r²SCAN run on CuAu-I ordered InGaAs2 [P-4m2], Si at the Ga position complexed with interstitial H, In and Ga in alternate (001) planes (the real alloy is mostly random), charge 0, Cs symmetry, local vibrational mode: the 3rd highest of 5, a bend or wag of H across its bond to Si finished: wave number within the harmonic approximation = 816 1/cm, ω_harm (64-site cell, 1 k-point) = 821 1/cm, harmonic vibrational frequency of the deuterated defect (H → D) = 583 1/cm
LAK on r²SCAN geometries run on In-Ga-O in the amorphous phase (In:Ga at. ratio 2:1), O atom (neighbours Ga at 1.97 Å (which has 5 O), In at 2.09 Å (6 O), In at 2.10 Å (5 O); 3.15 Å from the defect) at an O vacancy (charge +1; the missing O was bonded to 3 In; nearest metals In at 1.9 Å, In at 2.1 Å, In at 2.3 Å, In at 3.4 Å and In at 3.4 Å) (remark: a learned potential made the glass; this form is never the stable one in HSE06) finished: l = 0 component of the spin population in the atom's PAW augmentation sphere = 0.006 electrons, p-electron spin moment of the atom within its PAW sphere = 0.070 electrons
r²SCAN run on amorphous InGaZnO4 (cooled at 270 K/ps), Zn atom (bonded to 4 O; 3.94 Å from the defect) at interstitial H (charge -1; as H on metal; nearest metals Zn at 1.6 Å, In at 1.8 Å, Ga at 2.5 Å, Zn at 3.0 Å and In at 3.2 Å) (remark: not checked against measurements; a learned potential made the glass; usually not the lowest form at this charge; without the cell's charged background, about 0.2 eV higher per unit of positive charge; with the core hole its sign may differ) finished: initial-state Zn 1s core-level shift (CLS) from the mean Zn binding energy in the defect-free film = -0.55 eV, ΔEB(Zn 1s, initial state) with respect to the same site in the defect-free cell = -0.07 eV
DD-PBE0 on HSE06 geometries run on monoclinic HfO2 [P21/c], O monovacancy complexed with an O monovacancy, charge -3, spin 1/2, on the O site with 4 Hf at a mean 2.20 Å and the O site with 4 Hf at a mean 2.20 Å, about Ci symmetry, nucleus: Hf with 5 O at 2.09 to 2.38 Å, 3.17 Å from the atom with the most spin, mean of 2 alike finished: spin density integrated over the atom's Voronoi cell = 0.117 electrons